DFT results

Within MACE-MPA-0 (machine-learned potential), Mgᵢ[0] in Cd2 Mg2 S7 Zn3 (P1, No. 1) (28-atom cell, from the pure elements) is found to have an E_form of 1.42 eV. Pᵢ[0] in Al6 B1 P7 (R3m, No. 160) (42-atom cell, from the pure elements) was studied in PET-OMat-S (machine-learned potential), where its E_form equals 0.09 eV. Within PBEsol, V_Co[0] in B1 Co2 Ru1 Zr1 (P4/mmm, No. 123) (30-atom cell, from the pure elements) is found to have an E_form of 1.11 eV. V_S[0] (site 2 of 3) in In1 S6 Ti3 (P3̄m1, No. 164) (30-atom cell, from the pure elements) was studied in vdW-DF-C09 (remark: doubtful: it includes the strain energy of another functional's geometry), where its E_form equals 2.98 eV. V_Ca[0] (11-fold site) in As2 Ca6 Ni1 (P6̄2m, No. 189) (27-atom cell, from the pure elements) was studied in PBEsol, where its E_form equals 1.34 eV. Within SevenNet-l3i5 (machine-learned potential), V_Cd[0] (next to 4 S) in Cd2 Mg1 S2 Te1 (P3m1, No. 156) (24-atom cell, from the pure elements) is found to have an E_form of 2.37 eV. Znᵢ[0] in Cd2 S3 Se3 Zn4 (P3m1, No. 156) (48-atom cell, from the pure elements) was studied in r²SCAN (remark: doubtful), where its E_form equals 2.40 eV. Ag_Sn[0] (site 1 of 2) in Ag1 Ru1 Sn4 (Fmmm, No. 69) (24-atom cell, from the pure elements) was studied in vdW-DF2 (remark: doubtful: it includes the strain energy of another functional's geometry), where its E_form equals -0.07 eV. Within HSE06, V_Bi[0] in rhombohedral double perovskite Ba₂BiTaO₆ (40-atom cell, from the pure elements) (remark: doubtful: it includes the strain energy of another functional's geometry) is found to have an E_form of 5.80 eV. Within r2SCAN+D3(BJ), V_Ag[0] (site 1 of 2) in Ag3 Ga1 Y4 (R3̄m, No. 166) (32-atom cell, from the pure elements) is found to have an E_form of 1.53 eV. V_Sb[0] (site 2 of 2) in Ga3 P1 Sb2 (P3m1, No. 156) (24-atom cell, from the pure elements) was studied in PET-OMat-S (machine-learned potential), where its E_form equals 2.28 eV. Within PBEsol, Asᵢ[0] in As3 Ga6 P2 Sb1 (Pmm2, No. 25) (24-atom cell, from the pure elements) is found to have an E_form of 2.65 eV. Ge_Si[0] in Ge3 La2 Rh4 Si1 (P4̄m2, No. 115) (40-atom cell, from the pure elements) was studied in vdW-DF3-opt2 (remark: doubtful: it includes the strain energy of another functional's geometry), where its E_form equals 0.24 eV. Within r²SCAN, V_Te[0] (next to 3 Ag and 3 Sb) in Ag1 Sb1 Te2 (P3̄m1, No. 164) (36-atom cell, from the pure elements) is found to have an E_form of -0.42 eV. Within r²SCAN, V_Na[0] (site 1 of 2) in Cl6 Mo1 Na3 (P3̄1c, No. 163) (40-atom cell, from the pure elements) (remark: doubtful: the run may have ended in a false, metastable or unconverged electronic or spin state) is found to have an E_form of 3.78 eV. V_Zn[0] in Mg2 Sb2 Zn1 (P3m1, No. 156) (45-atom cell, from the pure elements) was studied in PBEsol, where its E_form equals 0.64 eV. Hg_Zn[0] (site 3 of 4) in Cd3 Hg1 S8 Zn4 (Pm, No. 6) (32-atom cell, from the pure elements) was studied in MS0 (remark: doubtful: it includes the strain energy of another functional's geometry), where its E_form equals 1.25 eV. V_F[0] in F3 Rh1 (Fd3̄m, No. 227) (32-atom cell, F-rich) was studied in SevenNet-l3i5 (machine-learned potential), where its E_form equals 3.89 eV. Within PET-OMAD-S (machine-learned potential), V_Cd[0] (next to 4 Se) in Cd4 Mg2 S3 Se3 (P3m1, No. 156) (48-atom cell, from the pure elements) is found to have an E_form of 3.08 eV. Within PET-OMat-S (machine-learned potential), Cu_Co[0] in Co3 Cu1 Nb2 (R3̄m, No. 166) (24-atom cell, from the pure elements) is found to have an E_form of 0.41 eV. Within r2SCAN+D4+SOC, Cd_Hg[0] in Cd5 Hg1 S3 Se3 (P3m1, No. 156) (48-atom cell, from the pure elements) (remark: doubtful: it includes the strain energy of another functional's geometry) is found to have an E_form of -0.98 eV. Within r2SCAN+SOC, Vac_V[0] (site 3 of 7) in Pd3 V13 (Amm2, No. 38) (32-atom cell, Pd-rich) (remark: doubtful: it includes the strain energy of another functional's geometry) is found to have an E_form of 2.84 eV. Within LDA, Cuᵢ[0] in Ca1 Cu2 Zn2 (I4/mmm, No. 139) (25-atom cell, from the pure elements) (remark: doubtful: it includes the strain energy of another functional's geometry) is found to have an E_form of 0.70 eV. Within mBEEF, Zr_Sr[0] in Ag2 S5 Sr2 Zr1 (C2/m, No. 12) (30-atom cell, from the pure elements) is found to have an E_form of 2.86 eV. V_Ta[0] (site 2 of 2) in C4 Ta3 Zr1 (Pmmm, No. 47) (32-atom cell, from the pure elements) was studied in r²SCAN (remark: doubtful), where its E_form equals 4.85 eV. Hᵢ[0] in Ir1 La1 P2 Ru1 (P4/nmm, No. 129) (30-atom cell, from the pure elements) was studied in r²SCAN, where its E_form equals 0.59 eV. Ru_Al[0] (next to 5 Al, 5 Cu and 1 Ru) in Al5 Cu4 Ru1 (Cm, No. 8) (30-atom cell, from the pure elements) was studied in r²SCAN, where its E_form equals 1.75 eV. Within HSE06, Zr_Nb[0] in N5 Nb1 Ti2 Zr2 (R3m, No. 160) (40-atom cell, from the pure elements) (remark: doubtful: it includes the strain energy of another functional's geometry) is found to have an E_form of -1.72 eV. Within optB86b-vdW, Pᵢ[0] in As1 Bi2 Hf4 P1 (P3̄m1, No. 164) (32-atom cell, from the pure elements) (remark: doubtful: it includes the strain energy of another functional's geometry) is found to have an E_form of 2.32 eV. As_In[0] (site 1 of 3) in Al2 As7 In5 (I4̄m2, No. 119) (28-atom cell, from the pure elements) was studied in PET-OMat-S (machine-learned potential), where its E_form equals 1.42 eV. Within PET-OMat-S (machine-learned potential), Cd_Zn[0] in Cd1 Mg1 O4 Zn2 (P4̄2m, No. 111) (32-atom cell, from the pure elements) is found to have an E_form of 0.92 eV. Geᵢ[0] in Ge1 Hf1 Pt1 (Pnma, No. 62) (24-atom cell, from the pure elements) was studied in SCAN+rVV10 (remark: doubtful: it includes the strain energy of another functional's geometry), where its E_form equals 4.97 eV.